Calculations on the reaction Si-H* + BuSH → Si-SBu* + H2 (BuSH = butanethiol) on α-cristobalite SiO2(101) surface with 4.9 Si-H groups per nm² (cell footprint 1.63 nm², gas pressure set to 10 Pa) with transition-state theory on HSE06-D3(BJ)//r²SCAN+rVV10 (remark: not checked against measurements) yield a decadic logarithm of the rate constant for release of the gaseous product from the surface in s⁻¹ at 250 °C of 11.1.